compound & symmetry & functional & remark & result \\
\hline
tetragonal Ag$_2$BaGeS$_4$ (001) with a rutile RuO$_2$ (110) overlayer & - & r2SCAN+rVV10 with HSE06 band edges & this method failed a lab check: a barrier's change between two metals on one substrate & barrier height Φ$_{Bn}$ 1.29 eV; barrier height Φ$_{Bp}$ 0.337 eV \\
Ca3AlSi3 & C2/m & r²SCAN & - & volume 23 Å³ per atom \\